Simulation summary

bare β-Si$_3$N$_4$ (0001) surface, Si atom (in C6H17N2Si; bonded to 2 C and 2 N, and to N of the surface) of reacted SiMe2(NMe2)2 (split into C6H17N2Si (on N and Si) and H (on N)), adsorption density 0.67 nm⁻² | r2SCAN+rVV10 (remark: the surface is metastable, as it has a lower form; other products may be lower) | shortest Si–C bond length 1.91 Å | maximum Si–C bond length 1.96 Å | shortest Si–N bond length 2.06 Å | maximum Si–N bond length 2.14 Å | Si–N(surf) bond length 1.89 Å | perpendicular height above the outermost heavy atom of the adsorbate-free substrate 1.3 Å